ReW3S6Se2 (P3m1)
functional: PBE+D3(BJ)
remark: doubtful: the cell and its end members may not have kept one structure
energy of mixing from W2S3Se and Re2S3Se in the P3m1 structure: 13.25 meV/atom